DFT results

| Crystal | Space group | Case | Method | Remark | Result |
|---|---|---|---|---|---|
| isolated neutral V–Kr diatomic system | - | energetically most favorable electronic state identified | scalar-relativistic r²SCAN | - | energy of the next electron configuration found above the lowest at 0.25 Å separation 0.52 eV; energy of the next electron configuration found above the lowest at 0.3 Å separation 0.96 eV; energy of the next electron configuration found above the lowest at 0.35 Å separation 0.05 eV; energy of the next electron configuration found above the lowest at 0.4 Å separation 0.05 eV; energy of the next electron configuration found above the lowest at 0.45 Å separation 0.23 eV; energy of the next electron configuration found above the lowest at 0.5 Å separation 0.51 eV |
| Ir ad-cluster of 2 atoms on Ru(0001) | - | unreacted with the surface | r²SCAN+rVV10 | this method missed its lab check | energy of the heaped or upright form less the flat-lying form 2.91 eV |
| amorphous TiO2 with 4.1 OH per nm² | - | reaction C4H9S* + H* → BuSH at a full inhibitor layer of butanethiol (bound by BuSH + OH* → C4H9S* + H2O; 2.7 per nm²), 1.46 nm² cell | rev-vdW-DF2//r²SCAN+rVV10 | r2SCAN+rVV10 missed its lab check on layers' densities and losses; one patch of a glass that a learned potential made; the reference surface relaxed to a lower form | E_rxn, adsorbed final state -0.31 eV; reaction energy after desorption of the gaseous product 0.59 eV; desorption energy of the gaseous by-product 0.90 eV |
| gas-phase reaction InH2(SH) → InH + H2S | - | - | r²SCAN-D4//PBE0-D3(BJ) | not checked against measurements | single-step enthalpy barrier at 298 K 174.5 kJ/mol |
| the reaction HCHO* → CH2* + O* on Ir(111) precovered with 13.6 F per nm² | - | 1.03 nm² cell | harmonic transition-state theory on optB88-vdW//rev-vdW-DF2 | the same calculation in rev-vdW-DF2 missed its lab check on clean surfaces' barriers; the barrier may be too high, as the path starts above the reactants' lowest state; any barrier to entering the layer is left out | log10 of the probability of reaction per impinging gas molecule at 300 °C, provided the layer does not block it -3.0 |
| amorphous Al2O3 with 7.2 OH per nm² | - | reaction O-H* + MoCp2H2 → O-MoH2(C5H5)* + CpH (MoCp2H2 = bis(cyclopentadienyl)dihydridomolybdenum) at a full inhibitor layer of acetic acid (bound by AcOH + OH* → C2H3O2* + H2O; 5.4 per nm²), 1.11 nm² cell | r²SCAN+rVV10 | one patch of a glass that a learned potential made; the reference layer relaxed to a lower form; the slab has a lower form | Bader partial charge on the reacting O atom in the transition-state structure -1.41 e; Bader partial charge on the reacting H atom in the transition-state structure 0.45 e; Bader partial charge on the reacting Mo atom in the transition-state structure 1.59 e; Bader partial charge on the reacting C atom in the transition-state structure -0.23 e |
| amorphous In-Ga-Zn oxide (In:Ga:Zn = 4:1:1) | - | In atom (bonded to 5 O; 3.50 Å from the defect) at an O vacancy holding one H (charge +1; as H on metal; the missing O was bonded to 4 In; nearest metals In at 2.0 Å, In at 2.1 Å, In at 2.2 Å, In at 2.8 Å and In at 3.7 Å) | r²SCAN | not checked against measurements; a learned potential made the glass; without the cell's charged background, about 0.2 eV higher per unit of positive charge; with the core hole its sign may differ | initial-state In 1s core-level shift (CLS) from the mean In binding energy in the defect-free film -0.21 eV; In 1s binding energy shift without final-state effects, relative to the same atom in the absence of the defect 0.16 eV |
| hybrid organosilica glass (SiCOH) with CH2 substituted for one in four bridging oxygens (simulation cell Si32C16O48H32) | - | one HF molecule, transition state at a single cell's bottleneck: centre to nearest atom of the empty glass 2.42 Å, ring composition 7 Si and 7 O, shortest guest–glass separation H···O 1.59 Å | r²SCAN+rVV10 | the glass is a bond-switching model | rigid-host harmonic ω_max of the guest 3480 cm⁻¹; 2nd highest guest harmonic frequency in the frozen-host approximation 810 cm⁻¹; harmonic vibrational frequency of the guest's 3rd highest mode with the glass atoms frozen 660 cm⁻¹; guest harm. vib. freq. (4th highest, glass fixed) 250 cm⁻¹; guest harm. vib. freq. (5th highest, glass fixed) 180 cm⁻¹ |
| gas-phase reaction Hf(CH3O)(MeCp)2(CH3) + cyclo[NHSiH2NHSiH2] → Hf(cyclo[NSiH2NHSiH2])(CH3O)(MeCp)(CH3) + MeCpH | - | second reactant: a molecular model of a silazane ring of two Si; surface modeled: silicon nitride; MeCpH: 1-methylcyclopentadiene | ωB97M-V//ωB97X-D3(BJ) | - | Eckart-barrier tunneling enhancement factor at the highest saddle point at 100 °C 4.2; Eckart-barrier tunneling enhancement factor at the highest saddle point at 200 °C 2.3; Eckart-barrier tunneling enhancement factor at the highest saddle point at 300 °C 1.7; Eckart-barrier tunneling enhancement factor at the highest saddle point at 400 °C 1.5 |
| SiH3OC(CH3)(CHC(CH3)(O)) adsorbed on Cu(111) | - | - | rev-vdW-DF2 | a lower, chelated state may have been missed; some starts fell apart, so it may be short-lived | shortest Si–Cu bond length between adsorbate and surface 2.38 Å; shortest H–Cu bond length between adsorbate and surface 1.64 Å; largest C-C bond length inside the adsorbate 1.51 Å; longest carbon-oxygen bond length in the adsorbate 1.35 Å; internal O-Si bond length of the adsorbate 1.71 Å; longest silicon-hydrogen bond length in the adsorbate 1.66 Å |
| GaN(0001), with NH2 on three in four of the top Ga atoms and NH3 on the rest, after replacing 8.6 NH2 per nm² by F | - | 1.05 nm² cell | r²SCAN+rVV10 | the polar slab has an unscreened field | initial-state mean Bader charge of the surface gallium atoms that go on to bond 1 added F 1.68 e; ⟨q_Bader⟩ after modification, surface Ga coordinated by 1 added F 1.78 e; average initial length of the Ga–N back bonds left unbroken by the modification, for surface Ga atoms that bond to 1 added F 1.949 Å; mean Ga–N back-bond length after modification, intact back bonds of surface Ga bonded to 1 added F 1.939 Å |
| w-ZnO | - | (0001) film, +3% biaxial strain, homogeneous polarization switching via the h-BN-like structure | r²SCAN+rVV10 | - | V‡ per cation site 22.05 Å³; c/a ratio at the transition state 1.389; calculated E_gap (at the transition state) 1.5 eV |
| gas-phase dissociative ionization e⁻ + GaMe(OSiMe3) → Ga(OSiMe3)⁺ + CH3 + 2 e⁻ | - | - | ωB97M-V//ωB97X-D3(BJ) | not checked against measurements | thermodynamic energy threshold E_thr at 0 K 9.57 eV |
| OH-terminated α-cristobalite SiO2(101) bearing 4.9 single Si–OH groups per square nanometer | - | C atom (in C2H5Cl3Ta; bonded to 3 H and C) of the adsorbed product of the step O-TaCl4* + BEt3 → O-TaEtCl3* + BEt2Cl (earlier: TaCl5 binds at O-H and loses Cl as HCl), adsorption density 0.61 nm⁻² | PBEsol ΔSCF on r²SCAN+rVV10 geometries | not checked against measurements; the product may have lower forms | core-level C 1s binding-energy shift (relative to C bonded to 3 H and C in gaseous BEt3) -0.05 eV |
| gas-phase reaction RhO2 → RhO + O | - | - | a collision-limit estimate on PBE0-D3(BJ) with Lindemann falloff | not checked against measurements | log10(k_max / s⁻¹) at 300 °C in 100 Pa N2, with k_max an upper bound on the rate constant -25.0 |
| gas-phase reaction MoF5(NHMe) → MoF5 + NHMe | - | - | r²SCAN-D4//PBE0-D3(BJ) | not checked against measurements | ΔH_diss(298 K) of the bond 236.1 kJ/mol |
| gaseous Ru(CO)4(NMe3) | - | name: tetracarbonyl(trimethylamine)ruthenium | binary-encounter-Bethe (BEB) theory on Hartree-Fock orbitals with an ωB97M-V threshold | not checked against measurements; Hartree-Fock's electronic state may differ from DFT's | Maxwellian electron-impact ionization rate coefficient at Te = 2 eV 1e-15 m³/s; Maxwellian electron-impact ionization rate coefficient at Te = 3 eV 5.7e-15 m³/s; Maxwellian electron-impact ionization rate coefficient at Te = 5 eV 3.1e-14 m³/s; Maxwellian electron-impact ionization rate coefficient at Te = 10 eV 1.6e-13 m³/s |
| amorphous Si3N4 with 4.3 NH2 and 4.3 NH per nm² | - | reaction C4H11N* → C4H8 + H2N* + H* at a full inhibitor layer of butylamine (bound by BuNH2 → C4H11N*; 1.7 per nm²), 1.16 nm² cell | transition-state theory on ωB97M-V//r²SCAN+rVV10 | r2SCAN+rVV10 missed its lab check on layers' densities and losses; its edge-sharing tetrahedra may be unusually reactive; one patch of a glass that a learned potential made; other bonds change too; the initial surface has a lower form; the loss may only thin the layer; the slab has a lower form | base-10 logarithm of the per-site net rate in s⁻¹ at 150 °C, assuming no competing reactions -6.4; base-10 logarithm of the per-site net rate in s⁻¹ at 250 °C, assuming no competing reactions -2.7; base-10 logarithm of the per-site net rate in s⁻¹ at 350 °C, assuming no competing reactions -0.2; base-10 logarithm of the per-site net rate in s⁻¹ at 450 °C, assuming no competing reactions 1.6 |
| platinum (Pt) | Fm-3m | Ag solute atom at the (111) surface, substitutional Ag in the Pt edge row of a close-packed step (type B, triangular microfacet), Ag–Ag spacing 8.3 Å along the step, unreconstructed vicinal (332) with 12.8 Å terraces | GGA-PBEsol | - | vertical distance above the unrelaxed step edge 0.13 Å; signed horizontal distance from the ideal, unrelaxed step edge (downhill positive) -0.09 Å; shortest Ag-Pt interatomic distance 2.80 Å |
| an isolated pair of neutral Ne and S atoms | - | lowest electronic state found, head-on collision, by centre-of-mass energy | scalar-relativistic Hartree-Fock | not checked against measurements | distance of closest approach r0 at E = 1000 eV 0.3585 Å; distance of closest approach r0 at E = 3000 eV 0.2202 Å |
| molybdenite (moly disulfide) | P63/mmc | Ti at the Mo position complexed with C at the S position, 2H polytype, at the measured lattice, charge -1, Cs symmetry, local vibrational mode: the highest of 3 | HSE | - | harmonic frequency ω 655 cm⁻¹ |
| magnesium monoxide (MgO) | Fm-3m | (2 1 0) slab, 15.9 Å slab, cut between atomic planes 0.94 Å apart, with Mg and O outermost on both sides, reconstructed in a cell of 4.20 × 9.38 Å, for the O atom 1.80 Å below the outermost atom | r²SCAN | - | Bader charge -1.66 e; shortest O-Mg interatomic distance 1.987 Å |
| F incorporated interstitially just under the mixed Al–Ir termination of IrAl(110) | - | most stable subsurface site at depths of 2.15 to 4.3 Å, 2.0 F per nm² | rev-vdW-DF2 | - | z(F) − z(top atoms of clean surface) -2.65 Å; d_min(F–Al) 1.85 Å; d_min(F–Ir) 2.07 Å; atoms-in-molecules (AIM) charge of fluorine -0.91 e |
| aqueous-phase scission of the Si-C linkage by HF in the SiF3-CH3 cluster representing a low-κ SiCOH dielectric | - | plus 2 explicit H2O, etchant conc. 1 M, proceeding associatively | PBE0-D3(BJ)/SMD//B3LYP-D4 | this method missed its lab check | Gibbs free energy barrier at 25 °C (largest rise from the reactants or any preceding minimum) 140.4 kJ/mol; log10 of the Eyring rate constant per bond (s⁻¹) at 25 °C and 1 M etchant -11.8 |
| gas-phase electron-impact dissociative ionization HfFCl + e⁻ → F⁺ + HfCl + 2e⁻ | - | - | B2GP-PLYP-D3(BJ)//ωB97X-D3(BJ) | not checked against measurements; spin-contaminated | thermodynamic energy threshold E_thr at 0 K 24.22 eV |
| wurtzite GaN with Mg on 18.8% of the cation sites and compensating vacancies on 6.25% of the N sites | - | zero pressure, one Ga39Mg9N45 SQS | LDA | not checked against measurements | longitudinal acoustic velocity along c (open circuit) 7.59 km/s |
| RhAl | Pm-3m | interstitial O | r²SCAN + defect scattering theory | not checked against measurements | residual resistivity per atomic percent in the dilute limit 12.8 μΩ cm per at.% |
| Si dangling bond (backed by two Si and one O) with added Cl near the interface of HfO2/SiO2 on Si(001) | - | 0.6 Å below the upper SiO2/Si(001) interface (interface 1), in the Si | HSE | one site in one model; shallow levels aren't counted; a lower structure may be missing | charge state stable for all Fermi levels in the Si band gap 0.00 e |
| the reaction MoOCl3(g) + 3/2 HCHO(g) → Mo(s) + CO2(g) + 1/2 CO(g) + 3 HCl(g) | - | - | optB88-vdW//rev-vdW-DF2 | this method missed its lab check, putting depositions too far uphill | electronic reaction energy ΔEr 0.55 eV; free energy change of the reaction at 200 °C, 1 bar of each gas -0.59 eV; free energy change of the reaction at 300 °C, 1 bar of each gas -0.80 eV; free energy change of the reaction at 400 °C, 1 bar of each gas -1.00 eV |
| 4H-SiC | P63mc | interstitial Ni, in its lowest form at each charge | HSE | not checked against measurements | lowest eigenvalue of the elastic dipole tensor in charge state +1, with the Fermi level at the VBM (positive for lattice expansion) 10.6 eV; middle of the three eigenvalues of the elastic dipole P, charge state q = +1, Fermi level pinned at the VBM, P > 0 for expansion 14.5 eV; largest elastic dipole eigenvalue at charge +1, Fermi energy at the valence-band maximum (positive if the lattice expands) 15.9 eV |
| amorphous In-Ga-Zn-O (In:Ga:Zn = 2:1:1) | - | O atom (bonded to 3 In and 1 Zn at 1.96 to 2.25 Å), melt-quench model no. 1, without defects | HSE06 on r²SCAN geometries | such values missed their lab check; a learned potential made the glass | ¹⁷O quadrupolar coupling constant C_Q 2.53 MHz |
| vacant O site in amorphous In–Zn oxide (In:Zn = 1:5) | - | - | DD-PBE0 | a learned potential made the glass; not checked against measurements; some of its traps are shallow in r2SCAN, and may ionise in a larger cell | standard deviation over samples of the +2/0 transition level, between each charge's most stable site 0.21 eV |